formula	case	theory	remark	result
amorphous InGaZnO4	O atom (bonded to 1 In, 1 Ga and 2 Zn at 1.85 to 2.22 Å), undefected host, quenched structure no. 5	LAK on r2SCAN geometries	such values missed their lab check; a learned potential made the glass	quadrupole coupling C_Q of ¹⁷O 2.52 MHz
the aqueous cleavage of the Si-O bond of Si(CH3)3-OSi(OH)3 (a cluster model of a silylated oxide or low-k film) by H3PO4 with H3O⁺	3 further explicit waters, etchant at 1 mol/L, its parts already together, direct path with no adduct	LC-ωPBE-D3(BJ)/SMD//B3LYP-D4	this method missed its lab check	Gibbs energy barrier at 25 °C (largest rise from the reactants or any minimum reached first) 96.3 kJ/mol; log10 of the Eyring rate per bond in s⁻¹ (25 °C, 1 mol/L of preassociated etchant) -4.1
tetragonal ZrO2 in P42/nmc with Y at 6.25% and Ge at 3.12% of the cation sites and O vacancies at 1.56% of the O sites for charge neutrality	zero pressure, one Zr29Y2GeO63 SQS	HSE06 hybrid DFT	not checked against measurements	shortest edge of the pseudocubic cell 5.093 Å; middle edge of the pseudocubic cell 5.093 Å; longest edge of the pseudocubic cell 5.168 Å
Sc(CH3NC(CH3)NCH2)(Me-amd) adsorbed on Al/Sc-terminated Al3Sc(111)	Me-amd: N,N'-dimethylacetamidinate	rev-vdW-DF2	-	shortest bond from adsorbate Sc to surface Al 2.90 Å; shortest bond from adsorbate Sc to surface Sc 3.26 Å; shortest bond from adsorbate C to surface Al 2.22 Å; shortest bond from adsorbate C to surface Sc 2.52 Å; shortest bond from adsorbate N to surface Sc 2.17 Å; longest Sc-N bond length within the adsorbate 2.38 Å
Cl-covered Si(001)-2×1, strained by −3.0% in its plane	reaction SiH4(g) + Cl* → H* + SiH3Cl(g) (exchange with a surface group; the two bonds swap partners) at a surface Si atom, 2.22 nm² cell	transition-state theory on ωB97M-V//r2SCAN+rVV10 with a CCSD(T) cluster correction	not checked against measurements	log10 of the rate of crossing the barrier in s⁻¹ (from the gas at 1 Torr, per free site, 400 °C) -10.3; log10 of the rate of crossing the barrier in s⁻¹ (from the gas at 1 Torr, per free site, 600 °C) -7.3; log10 of the rate of crossing the barrier in s⁻¹ (from the gas at 1 Torr, per free site, 800 °C) -5.3; log10 of the rate of crossing the barrier in s⁻¹ (from the gas at 1 Torr, per free site, 1000 °C) -3.9
gas-phase dissociative ionization e⁻ + Ag(CNMe) → Ag + CNMe⁺ + 2 e⁻	CNMe: methyl isocyanide	ωB97M-V//ωB97X-D3(BJ)	not checked against measurements	thermochemical threshold energy at 0 K 11.68 eV
SiCl2OC(CH3)(CHC(CH3)(O))_ad → SiClOC(CH3)(CHC(CH3)(O))_ad + Cl_ad on RuSi(110) (CsCl prototype, Ru/Si termination)	-	harmonic transition-state theory on rev-vdW-DF2	this method missed its lab check on barriers; the saddle has no imaginary mode on a rigid slab	log10 of the forward rate constant in s⁻¹ (200 °C) 6.2; log10 of the forward rate constant in s⁻¹ (300 °C) 7.4; log10 of the forward rate constant in s⁻¹ (400 °C) 8.3; log10 of the backward rate constant in s⁻¹ (300 °C, per site at unit coverages) 11.8
the gas-phase dissociation GaH2(OEt)⁻ → GaH2⁻ + OEt	-	ωB97M-V//ωB97X-D3(BJ)	not checked against measurements; a structure keeps a stray imaginary mode	dissociation energy at 0 K 2.99 eV